With DD-r²SCAN, we obtain for Na on Al's site in wurtzite AlN in P63mc (net spin 3 μB at charge +1 and 2 μB at charge 0) (remark: the spin is unsure; such values missed their lab check) an emission width at 0 K (hole capture at charge 0) of 0.46 eV.

Calculations on the reaction Si-H* + TaF5 → Si-TaF4* + HF (ligand exchange on a hydrogen-ended surface) on Si(100)-2×1 fully terminated by H–Si–Si–H dimers (1.18 nm² surface cell) with transition-state theory on HSE06-D3(BJ)//r²SCAN+rVV10 (remark: not checked against measurements) yield a log10 of the rate of crossing the barrier in s⁻¹ (from the gas at 1 Torr, per free site, 100 °C) of -12.8, a log10 of the rate of crossing the barrier in s⁻¹ (from the gas at 1 Torr, per free site, 200 °C) of -9.8, a log10 of the rate of crossing the barrier in s⁻¹ (from the gas at 1 Torr, per free site, 300 °C) of -7.8, a log10 of the rate of crossing the barrier in s⁻¹ (from the gas at 1 Torr, per free site, 400 °C) of -6.3, a log10 of the rate constant of crossing the barrier in s⁻¹ (from the adsorbed state, 100 °C) of -9.0 and a log10 of the rate constant of crossing the barrier in s⁻¹ (from the adsorbed state, 200 °C) of -4.3.

With PBEsol, we obtain for Pd-doped Σ3 (112)[11̄0] symmetric tilt grain boundary of fcc Rh (areal solute density 1/0.71 nm⁻²) (remark: only its sign in r2SCAN was checked against measurements) a Rice-Wang change in the work of separation per solute atom (negative if embrittling) (solute left where the cleavage finds it) of -0.13 eV.

Calculations on an H on metal at an O vacancy holding two H (charge 0) in amorphous indium zinc oxide with an atomic In:Zn ratio of 1:2 with r2SCAN (remark: such values missed their lab check, which had only other elements; a learned potential made the glass; some sites include a lasting rearrangement of the glass) yield a size of the quadrupole coupling C_Q of ²H (mean over 16 sites) of 0.051 MHz, a size of the quadrupole coupling C_Q of ²H (lowest of 16 sites) of 0.035 MHz, a size of the quadrupole coupling C_Q of ²H (highest of 16 sites) of 0.096 MHz, a scatter (1σ) of the size of the quadrupole coupling C_Q of ²H (over 16 sites) of 0.014 MHz, a size of the quadrupole coupling C_Q of ²H (mean over the 8 sites where it's bonded to 1 In and 1 Zn) of 0.054 MHz and a size of the quadrupole coupling C_Q of ²H (mean over the 3 sites where it's bonded to 1 In and 2 Zn) of 0.048 MHz.

Calculations on Mo at an interstitial site in alpha-Al₂O₃ (total magnetic moment 1 μB for q = +5 and 2 μB for q = +4) with r2SCAN (remark: the same atoms are lower as another defect; an unsure charge correction; one charge would lose its carrier to a band; such energies were too low in their lab check) yield a vertical emission energy if radiative (electron capture at charge +5) of 6.22 eV and a vertical photoionization energy (hole release from charge +5) of 0.93 eV.

Calculations on Fe_Ga near the SiO₂/GaN heterointerface on the polar faces (depth 3.2 Å in the GaN, Ga-polar (0001) face against SiO₂, interface 1) with r2SCAN (remark: one site in one model; shallow levels aren't counted) yield a stable charge with the Fermi level at the VBM of GaN of 0.00 e and a stable charge with the Fermi level at the CBM of GaN of -1 e.

Calculations on an In atom (bonded to 6 O; to 5 O without the defect; 3.40 Å from the defect) at an O vacancy (charge +2; the missing O was bonded to 4 Zn; nearest metals Zn at 1.5 Å, Zn at 1.9 Å, Zn at 2.8 Å, Zn at 2.9 Å and Zn at 3.0 Å) in amorphous indium zinc oxide with an atomic In:Zn ratio of 1:3 with r2SCAN (remark: such values missed their lab check, which had only other elements; a learned potential made the glass; includes a lasting rearrangement of the glass) yield a quadrupole coupling C_Q of ¹¹⁵In of -219 MHz and a field-gradient asymmetry η of 0.55.

Calculations on a Zn atom (bonded to 4 O and 1 H; to 5 O without the defect; 1.82 Å from the defect) at an O vacancy holding two H (charge 0; as two H on metals; the missing O was bonded to 2 Ga and 1 Zn; nearest metals Ga at 1.7 Å, Ga at 1.9 Å, Zn at 2.0 Å, Zn at 3.0 Å and Ga at 3.1 Å) in amorphous gallium zinc oxide with an atomic Ga:Zn ratio of 2:1 with HSE06 on r²SCAN geometries (remark: such values missed their lab check; a learned potential made the glass) yield a quadrupole coupling C_Q of ⁶⁷Zn of 27.0 MHz.

With r²SCAN+rVV10, we obtain for the band of the antisymmetric N-C stretch of CH3 bonded to N (mixed with the rock of CH3 bonded to N; one mode per cell) at the reacting site after the step O-H* + O-Hf(C5H5)(NMe2)2* → (O)2Hf(C5H5)(NMe2)* + HNMe2 (earlier: HfCp(NMe2)3 binds at O-H and loses NMe2 as HNMe2) on a-SiO₂ with 4.1 surface OH sites per nm² (1.5 nm² supercell) (remark: one small patch, and a learned potential made the glass; the product may have lower forms) a share of the named motion in the band of 59 %.

Calculations on CHCNH adsorbed on Al/Cu-terminated η2-CuAl(001) (axes b < c < a) with optB88-vdW//rev-vdW-DF2 (remark: the same calculation in rev-vdW-DF2 missed its lab check) yield a formation energy (against CH4(g), NH3(g) and H2(g)) of 2.60 eV.

Calculations on an H atom (of a hydroxyl; nearest O at 0.973 and 2.33 Å; its O has Zn at 1.97 Å (which has 4 O), Zn at 2.07 Å (4 O), Zn at 2.08 Å (4 O)) at interstitial H (charge +1; as a hydroxyl; nearest metals Zn at 2.5 Å, Zn at 2.5 Å, Zn at 2.5 Å, Zn at 2.8 Å and Zn at 2.8 Å) in amorphous gallium zinc oxide with an atomic Ga:Zn ratio of 1:2 with r2SCAN (remark: such values missed their lab check, which had only other elements; a learned potential made the glass) yield a quadrupole coupling C_Q of ²H of 0.280 MHz and a field-gradient asymmetry η of 0.01.

Calculations on one Re atom on suspended single-layer 1H-MoTe₂ with two vertically aligned Te vacancies, one per face with rev-vdW-DF2 on r²SCAN+rVV10 geometries (remark: the same calculation in r2SCAN+rVV10 missed its lab check) yield a binding energy (at its deepest site, against the free atom, positive if bound) of 5.87 eV and an energy relative to an adatom on the pristine sheet (at its deepest site) of -4.34 eV.

Calculations on an excess nitrogen atom in a-Ti₃₅Si₂₂N₄₃ (single cell, highest saddle of the easiest percolating path, neighbours Si 1.71, Ti 1.92, Ti 2.15 Å, no ZPE) with RPBE on rescaled r²SCAN geometries (remark: not checked against measurements; exchange with the host's own atoms wasn't searched, and may be easier; for H in metallic glasses such barriers are mostly above the measured ones; a learned potential made the glass) yield an activation energy of permeation (per atom, from N2 gas) of 1.52 eV.

With r²SCAN+rVV10, we obtain for a dopant–vacancy pair (Fe on Ti, vacancy on O) at the 180° domain wall parallel to (110) in tetragonal PbTiO₃ (a and b constrained to the SrTiO₃ lattice, +1 charge state, sites at (0.5, 0.5, 0.5) and (0.5, 0.5, 0) in units of the non-polar reference cell, wall area per defect 91 Å²) (remark: not checked against measurements; the wall slides freely from some places; uncorrected for its images' field, which can attract the wall) a highest overall climb for the wall to pass the defect (easier direction) of 0.522 eV and a highest overall climb for the wall to pass the defect (harder direction) of 0.839 eV.

Calculations on the reaction Al(CH3)3* → Al(CH3)2* + CH3* on Al-terminated RuAl(100) precovered with 2.5 Me-amd per nm² (1.61 nm² cell, Me-amd: N,N'-dimethylacetamidinate) with harmonic transition-state theory on r²SCAN+rVV10//rev-vdW-DF2 (remark: the same calculation in rev-vdW-DF2 missed its lab check on clean surfaces' barriers; the layer rearranges into a higher form than its reference, and a lower one may exist) yield a log10 of the forward rate constant in s⁻¹ (200 °C) of 1.1, a log10 of the forward rate constant in s⁻¹ (300 °C) of 3.2, a log10 of the forward rate constant in s⁻¹ (400 °C) of 4.7 and a log10 of the backward rate constant in s⁻¹ (300 °C, per site at unit coverages) of 5.0.

With ωB97X-D3(BJ), we obtain for the transition state of the gas-phase ligand exchange Cu(dmap)2 + AlCl3 → Cu(dmap)Cl + Al(dmap)Cl2 (doublet path; dmap: 1-dimethylamino-2-propoxide) a Al-O distance (forming bond) of 1.78 Å and a Al-O Mayer bond order (forming bond) of 0.73.

With DD-r²SCAN, we obtain for a complex of Ta incorporated on the Hf sublattice and H at an interstitial site in monoclinic HfO₂ (total magnetic moment 0 μB for q = 0 and 1 μB for q = -1) (remark: such barriers missed their lab check, and real ones can be far lower) a Marcus capture barrier (electron capture at charge 0) of 0.02 eV.

With HSE06//r²SCAN+rVV10, we obtain for the reaction H(g) → H(surface) on 1L-MoS₂ after adsorption of 5.7 H/nm² (surface unit cell of 1.40 nm²) (remark: not checked against measurements; a rebuilt layer, which a real surface needn't reach) a mean reaction energy (from zero up to this coverage) of -1.19 eV.

With r²SCAN+rVV10 on rescaled r²SCAN geometries, we obtain for H interstitial migration in Ti₃SiC₂ in P6₃/mmc, #194 (remark: not checked against measurements) a migration barrier for diffusion in three dimensions (without zero-point energy) of 1.29 eV and a migration barrier for diffusion in three dimensions (with zero-point energy from r2SCAN) of 1.44 eV.

With r²SCAN on r²SCAN+rVV10 geometries, we obtain for a Cl atom (bonded to Hf, and to 2 La of the surface) of intact adsorbed HfCl4 on bare hexagonal La₂O₃(0001) surface (areal coverage of 0.83 per square nanometer) (remark: a little less sure, as it converged slowly) a Bader charge of Cl (with the core hole, counting its charge) of 0.01 e and an adsorbate's gain of Bader electrons with the core hole (which overstates the charge transfer) of 0.14.

Calculations on a single Co adatom at a square-microfacet (A-type) step on the Ag(111) surface with PBEsol (remark: the same calculation in r2SCAN+rVV10 missed its lab check on metal adatoms) yield an adsorption energy at the step's foot, from the free atom (negative if bound) of -3.552 eV.

With rev-vdW-DF2, we obtain for MoCl₅ adsorbed on silicon-terminated Mo₃Si(110) after deposition of 8.9 at./nm² of silicon (1.35 nm² surface supercell) (remark: it may split as it lands) a shortest bond from adsorbate Mo to surface Si of 2.51 Å, a shortest bond from adsorbate Cl to surface Si of 2.19 Å and a longest Mo-Cl bond length within the adsorbate of 2.72 Å.

Calculations on Au incorporated on the Si sublattice in zinc-blende SiGe (an ordered alloy, charge 0, spin 1/2, about Cs symmetry, nucleus: Ge with 3 Si at 2.35 to 2.39 Å and 1 Au at 2.43 Å, 4.06 Å from the atom with the most spin) with HSE06 (remark: not the lowest state that a search found; the ground state is unsure; sensitive to the k-mesh; rough, as it's sensitive to the k-mesh; the isotropic part lacks core polarization) yield an isotropic ⁷³Ge hyperfine coupling a of -8.91 MHz and an axial ⁷³Ge hyperfine coupling b (A∥ = a + 2b) of -3.05 MHz.

Calculations on the removal of one surface atom as SiS(g) on C54-type TiSi₂(001), clean and reconstructed, after S adsorption at 7.7 nm⁻² (surface unit cell of 1.57 nm²) with RPBE//r²SCAN+rVV10 (remark: not checked against measurements; a rebuilt layer, which a real surface needn't reach; an upper bound) yield a removal energy (at the easiest site found, with any ligands taken from the surface) of 2.17 eV.